DFT results

- BaCu2HfSe4 in I222, orthorhombic, (100) slab, 12.6 Å film: r2SCAN+SOC EA 3.9 eV
- MgPb3S5Sn in R3m, rhombohedral, (11-20) slab, 4.0 Å film: BLYP EA 2.6 eV